Simulation summary

Hf1 S3 Te3 Zr2 [P1, #1], free-standing 2D crystal, 1-layer slab; r2SCAN+D3(BJ) (remark: doubtful: it includes the strain energy of another functional's geometry); formation energy: -1.3 eV per atom
Pb4 S5 Sr1 [Immm, #71]; PET-OMat-S (machine-learned potential); formation energy: -0.9 eV per atom
Co1 Ir1 [Pnma, #62], (001) surface plane, film thickness 10.3 Å; HISS; net magnetic moment: 1.7 μB per atom
C1 Co2 Mn1 Sn1 [P4/mmm, #123]; r²SCAN; density of states within about 0.4 eV of the Fermi level: 0.563 states/eV per atom; spin polarisation near the Fermi level: -33.97 %; largest spin moment on one atom: 2.758 μB
ordered Zr₀.₅Ti₀.₅VSi₄ [P1, #1]; r2SCAN+rVV10; density of states within about 0.4 eV of the Fermi level: 0.441 states/eV per atom
Cu2 Hf1 [P6/mmm, #191]; HSE06; density of states within about 0.4 eV of the Fermi level: 0.395 states/eV per atom
B19 VPt, (001) surface plane, film thickness 14.2 Å; MACE-MPA-0 (machine-learned potential); surface energy: 1.8 J/m²
ordered Hg₀.₅Zn₀.₅Se₀.₅Te₀.₅ [R3m, #160], neutral V(Hg) center (next to 3 Se and 1 Te), 32-atom simulation cell, with respect to the elemental phases; r2SCAN+SOC (remark: doubtful: it includes the strain energy of another functional's geometry); formation energy: 1.9 eV
KLiO [Cmce], (001) surface, 9.6 Å film; HSE06; calculated band gap: 3.2 eV
In2 La2 Pd1 [C2/m, #12], (010) surface plane, film thickness 6.0 Å; PBEsol; work function: 3.2 eV
Bi2Sb4S4Te5 [Cm], sheet, 1 layer; r2SCAN+rVV10; electron affinity: 4.6 eV
NpRh2Ge2 [I4/mmm]; HISS; density of states within about 0.4 eV of the Fermi level: 0.306 states/eV per atom; spin polarisation near the Fermi level: 5.00 %; largest spin moment on one atom: 3.860 μB
Co1 Fe2 [I4/mmm, #139], neutral V(Fe) center, 27-atom simulation cell, Co-rich chemical potentials; r²SCAN; formation energy: 2.5 eV
Ag1 Au1 Cl6 Fr2 [I4/mmm, #139]; PBEsol; calculated widest gap near the Fermi level: 1.472 eV; calculated gap between filled and empty levels: 0.614 eV
As1 Co1 Te1 [P2₁3, #198], Se(As) center, substituted fraction x = 1/16; r²SCAN; substitution energy: 0.1 eV
Ba1 Ga1 Li1 P2 [C2/m, #12], (100) surface plane, film thickness 10.8 Å; GAM (remark: doubtful: it includes the strain energy of another functional's geometry); surface energy: 0.8 J/m²
ordered Si₀.₇₅Ge₀.₂₅C [Cm, #8]; r²SCAN; energy of mixing from SiC and GeC in the P63mc structure: 10.31 meV/atom
BaSnS3 [Pnma], (001) surface, 21.8 Å film; LDA (remark: doubtful: it includes the strain energy of another functional's geometry); surface energy: 0.7 J/m²
ordered HfPtS₁.₅Se₂.₅ [P3m1, #156], neutral V(Pt) center (next to 6 Se), 48-atom simulation cell, with respect to the elemental phases; r2SCAN+D3(BJ); formation energy: 3.5 eV
Nb₂AlC MAX phase, Bi(Nb) center, substituted fraction x = 1/16; rev-vdW-DF2; density of states within about 0.4 eV of the Fermi level: 0.414 states/eV per atom
Hf4RhCu [P4/mmm], neutral Hf vacancy (next to 4 Cu and 9 Hf), 24-atom cell, from the pure elements; HSE06 (remark: doubtful: it includes the strain energy of another functional's geometry); formation energy: 3.6 eV
Ta3Si5C8 [Pm], neutral C vacancy (site 8 of 8), 32-atom cell; PBEsol; density of states within about 0.4 eV of the Fermi level: 0.363 states/eV per atom
ordered In₀.₂₅Ga₀.₇₅P₀.₇₅As₀.₂₅ [Cm, #8], Sb(P) center (site 2 of 4), substituted fraction x = 1/12; PBEsol (remark: doubtful: it relaxed to a cell whose proportions differ from the given one's by over 8%); substitution energy: 0.8 eV
Ta₂Si (ditantalum silicide) [I4/mcm, #140], Pt(Si) center, substituted fraction x = 1/8; r2SCAN-L (remark: doubtful: it includes the strain energy of another functional's geometry); substitution energy: 0.4 eV
Pb7 S5 Se2 [P-1, #2], (010) surface plane, film thickness 8.5 Å; PBEsol; electron affinity: 3.9 eV
Ga1 In1 Se3 [C2/m, #12], free-standing 2D crystal, 2 monolayers; PBEsol+D3(BJ); electron affinity: 5.1 eV
As1 Sn3 Te2 [C2/m, #12], (001) surface plane, film thickness 13.1 Å; HSE06; work function: 4.8 eV
TlCl (thallium chloride) [Fm-3m, #225]; GW (G0W0 from PBE); calculated band gap: 3.8 eV [experimental value: TlCl (CsCl structure, Pm-3m): band gap = 3.25 eV (4.2 K, indirect, X6+ to R6-)]
LaZnGa3 [P-1], neutral Ga vacancy (5-fold site), 30-atom cell, from the pure elements; r²SCAN; formation energy: 0.9 eV
Ca3SiO4Br2 [P-1], (010) surface, 14.6 Å film; PBEsol+D3; ionization potential: 5.8 eV
C2 Ge1 Nb4 Sb1 [P-6m2, #187], neutral V(Nb) center (site 1 of 2), supercell size: 32 atoms; r²SCAN; mean outward shift of the defect site's first shell of neighbours: 0.017 Å; largest shift of a host atom: 0.101 Å
ordered W₀.₅Mo₀.₅GeSi [Amm2, #38], (010) surface plane, film thickness 6.9 Å; HSE06 (remark: doubtful); density of states within about 0.2 eV of the Fermi level: 0.496 states/eV per atom